With r²SCAN+U, we obtain for AgCo(SeO3)2 (Pna21) a hole eff. mass (c direction) of 2.5 m_e, a hole effective mass along the a axis of 4.3 m_e and a hole effective mass along b of 7.5 m_e.
Calculations on tantalum rhodium aluminum carbide (Ta3RhAl2C) (Fd-3m) with r²SCAN yield a minimum tantalum–carbon bond distance d_min of 2.19 angstrom and a minimum rhodium–aluminum bond distance d_min of 2.53 angstrom.